Simulation summary

crystal	space group	functional	remark	E_form [eV atom⁻¹]
gold tin antimonide Au4SnSb	R3, #146	RPBE	doubtful: it includes the strain energy of another functional's geometry	0.00
intermetallic Sc2La	Fd-3m, #227	AM05	-	0.29
lead zirconium titanium oxide Pb3ZrTi2O9	Pmm2, #25	PBEsol	-	-2.44
empressite (AgTe)	-	PET-OMat-S (machine-learned potential)	-	-0.06